Calculated properties

Calculations on PbC (lead carbide) (R-3m) with PET-OMAD-S (machine-learned potential) yield an atomic volume of 21 Å^3/atom.
With GGA-PBEsol, we obtain for intermetallic HfZn3 (P63/mmc) an atomic volume of 15 Å^3/atom.
Calculations on SnSiO4 (P2) (-0.75% axial strain in the [010] direction) with rigid-ion Morse (force field) yield an atomic volume of 16 Å^3/atom.
With PW91, we obtain for ScB2P3 (Cmcm) (remark: doubtful) an electronic density of states near the Fermi level (within about 0.4 eV) of 0.424 states/eV per atom.